Computed values

| compound | system | theory | remark | result |
|---|---|---|---|---|
| Sr/W co-doped tetragonal Hf₀.₅Zr₀.₅O₂ (P42/nmc) with 6.25% Sr and 6.25% W on the cation sites | zero stress, one Hf₁₄Zr₁₄Sr₂W₂O₆₄ special quasirandom structure (SQS) | r²SCAN | not checked against measurements; the tetragonal cell is distorted, and is tetragonal only on average | calculated bandgap (counting any defect levels) 3.28 eV |
| aluminum nitride | Hf_Al-C_N, charge +1, spin 1/2, about C3v symmetry, nucleus: C with 3 Al at 1.97 Å and 1 Hf at 2.09 Å, part of the defect and with the most spin | PBEsol on HSE06 geometries | - | ¹³C Fermi contact term a 54.3 MHz; dipolar ¹³C hyperfine coupling constant T (A∥ = a_iso + 2T) 50.5 MHz; atomic spin population (Voronoi partitioning) 0.561 electrons |